DFT (r2SCAN) run on tetragonal europium fluorochloride (space group No. 129) finished: magnetic moment = 2.3 μB/atom
DFT (r2SCAN) run on tetragonal La2ScAg2 (space group No. 127) finished: volume per atom = 28 A^3/atom
r²SCAN+rVV10 run on triclinic C14H14F2N2NiO10S2 (space group No. 2) finished: electron density-of-states effective mass = 3.6 m₀, effective density of states in the conduction band at room temperature = 1.7e+20 per cm³, E(next same-spin CB) − E(lowest CB) = 0.16 eV, energy offset to the CBM of the other spin channel = 0.00 eV, hole effective mass mp* = 23 m₀, valence-band density-of-states effective mass = 7.9 m₀
DFT (r2SCAN) run on anorthite (CAS2) (space group No. 2) finished: pressure derivative of the band gap = 55.0 meV/GPa, calculated band gap volume deformation potential = -4.79 eV, calculated aV (lowest direct gap) = -4.79 eV, bulk modulus = 86.9 GPa; vs experiment: bulk modulus 83.3 GPa (anorthite P-1, single crystal, isothermal, K' fixed at 4, Al-Si order parameter 0.92, single-crystal X-ray diffraction)
r²SCAN+rVV10 run on (SCl3)(ICl4) (space group P21/c) finished: mean S Bader volume = 13.6 Å³, mean I Bader volume = 26.8 Å³, mean Cl Bader volume = 29.0 Å³
DFT (r2SCAN) run on tetragonal NbMnAl2 (space group No. 123) finished: 400–700 nm absorption cross section per volume of a sphere in water in the small-particle limit = 13 μm²/μm³, 700–1350 nm absorption cross section per volume of a sphere in water in the small-particle limit = 5.1 μm²/μm³
r²SCAN+U+rVV10 run on monoclinic RbCoAlCl6 (space group No. 5) finished: calculated band gap Eg = 3.3 eV
r²SCAN shifted to the HSE06 gap run on orthorhombic Cu3O2(AsO4) (space group No. 36) finished: n (E ∥ a, λ = 589 nm) = 2.67, nb(589 nm) = 2.20, refractive index nc at 589 nm = 2.60